DFT results

cesium hexachlorocerate(IV) in Fm-3m, (111) surface plane, 12.2 Å film by HSE06 => theoretical bandgap energy 3.52 eV
Mg1 Pb3 S3 Se1 in P1, neutral magnesium vacancy, 32-atom cell, from the pure elements by optB86b-vdW (remark: doubtful: it includes the strain energy of another functional's geometry) => defect formation enthalpy ΔHf 3.95 eV
Ga1 Hf1 Ir2 in Fmmm by HSE06 => volume per atom 15.5 Å³ per atom
rutile-type molybdenum dioxide, (110) surface plane, 3.5 Å film by HISS (remark: doubtful: it includes the strain energy of another functional's geometry) => E_surf 1.53 J/m^2
B2 Ca1 Co2 N1 in I4/mmm, phosphorus at the nitrogen position, 1 in 5 by r2SCAN => mean density of states in a window of roughly ±0.4 eV centred on EF 0.477 states/eV per atom, spin polarization ratio near the Fermi energy -54.29 %, total spin moment ms of the cell 3.426 Bohr magnetons, maximum site-projected spin moment 0.906 Bohr magnetons
Ba3ScNb2O9 in P-3m1 by HSE06 => mean density of states in a window of roughly ±0.4 eV centred on EF 0.198 states/eV per atom
ordered Zr0.375Ti0.625N in F222, phosphorus at the nitrogen position (site 2 of 5), 1 in 16 by PBEsol => mean density of states in a window of roughly ±0.4 eV centred on EF 0.413 states/eV per atom
Pb1 Pd8 Sn3 in Pm by WC => theoretical bandgap energy 0.00 eV
half-Heusler ZrRhSb by PBEsol+DMFT => max. long-lived d moment (PM state) 0.016 Bohr magnetons, max. instantaneous d moment 1.169 Bohr magnetons
Au1 Pt5 V4 in P4/mmm by r2SCAN+SOC => mean density of states in a window of roughly ±0.2 eV centred on EF 0.646 states/eV per atom
In1 Zr7 in Fm-3m, neutral hydrogen interstitial defect, 32-atom cell, In-rich by PBEsol => defect formation enthalpy ΔHf -0.87 eV
silver thioarsenate in Pmn21 by evGW0@r2SCAN => theoretical largest energy gap near the Fermi level 1.395 eV, theoretical E_gap (HOMO-LUMO) 1.395 eV
B2 Ta3 in P4/mbm, tungsten at the tantalum position (12-fold site), 1 in 18 by rMS-RPBEl => mean density of states in a window of roughly ±0.4 eV centred on EF 0.251 states/eV per atom
AgAu3Hg4S4 in P-1 by MACE-MPA-0 (machine-learned potential) => bulk modulus K 24 GPa
Al1 Cu3 Nb2 in P63/mmc by PET-OMat-S (machine-learned potential) => lowest ω_opt(Γ) (< 0 if imaginary) 102.3 cm^-1
Pt4 Rh1 Ta5 in P4/mmm, (110) surface plane, 7.9 Å film by r2SCAN => average nearest-neighbor distance 2.741 Å, z_max − z_min of the slab's atomic positions 6.044 Å, shortest interatomic distance 2.656 Å
Pd4 Sc2 Y1 Zn1 in R-3m, (11-20) surface plane, 11.4 Å film by PBEsol => E_surf 1.28 J/m^2
Au4 In1 Mg1 Sc2, slab cut parallel to the (11-20) plane, about 12 Å thick ({110} on the underlying cubic axes), with Ga for the outermost In by optPBE-vdW => theoretical bandgap energy 0.00 eV
In2GeTe6 in C2/c, (100) surface, 12.4 Å film by vdW-DF2 (remark: doubtful: it includes the strain energy of another functional's geometry) => E_surf 0.14 J/m^2
Mn3 Sn1, slab cut parallel to the (10-10) plane, about 9 Å thick, with Pt for the outermost Sn by PBEsol (remark: doubtful) => net magnetization 0.96 μ_B/atom
ordered GaP0.25As0.25Sb0.5 in Amm2, neutral phosphorus interstitial, 32-atom cell by HSE06 (remark: doubtful: a hybrid seldom loses a moment, so this one has probably kept a false state from its start) => theoretical largest energy gap near the Fermi level 0.592 eV, theoretical E_gap (HOMO-LUMO) 0.000 eV, total spin moment ms of the cell 0.000 Bohr magnetons, maximum site-projected spin moment 0.000 Bohr magnetons
ordered PdTe1.25S0.75 in P3m1, neutral palladium vacancy (site 4 of 4), 36-atom cell by r2SCAN+rVV10 => mean density of states in a window of roughly ±0.4 eV centred on EF 0.459 states/eV per atom
Ca6S5 in C2/m, (010) surface, 17.9 Å film by SOGGA => E_surf 0.98 J/m^2
iron tetraphosphide, slab cut parallel to the (110) plane, about 9 Å thick, with As for the outermost P by HSE06 => ionization energy 5.49 eV
Hf2TiAl3 in P63/mmc, (10-10) surface, 9.2 Å film by PBEsol => mean density of states in a window of roughly ±0.2 eV centred on EF 0.989 states/eV per atom
Co3 Cu2 in R-3m, (10-11) surface plane, 8.5 Å film by PBEsol => WF 4.63 eV
Al1 Cu1 Ir1 Nb1 in F-43m, (110) surface plane, 8.7 Å film by PBEsol => WF 4.55 eV
Ga3 Pt1 Zr2 in P63/mmc by PBEsol => mean density of states in a window of roughly ±0.4 eV centred on EF 0.757 states/eV per atom
Fe4 Ge2 Lu1 in P42/mnm, (100) surface plane, 3.5 Å film by HSE06 => theoretical bandgap energy 0.00 eV
ruthenium(III) bromide in P63/mcm, neutral copper interstitial defect, 24-atom cell by PBEsol+DMFT => max. long-lived d moment (PM state) 0.211 Bohr magnetons, max. instantaneous d moment 1.383 Bohr magnetons
Co1 Cu1 Ti2 in Fm-3m, cadmium at the copper position, 1 in 8 by r2SCAN => substitution energy E_sub 1.15 eV
Ni3 Rh1 Se8 in P-3m1, 2D slab, 1 layer by HSE06+D3(BJ) => theoretical bandgap energy 0.00 eV